First-principles data

## monoclinic Cu₂MgSiSe₂Te₂ (C2)
r²SCAN results
hole effective mass (harmonic mean over directions): 0.372 m_e